DFT results

Compound	Symmetry	Case	Functional	Smallest eigenvalue of the on-site force-constant matrix of La [eV/Å²]	Middle eigenvalue of the on-site force-constant matrix of La [eV/Å²]	on-site force constant of La along the stiffest direction [eV/Å²]
4H-SiC	P63mc	La on C's site, 4H polytype, hexagonal (h) C site, charge +2, 1 unpaired electron, La relaxed off the site	r2SCAN meta-GGA	13.8	15.7	18.0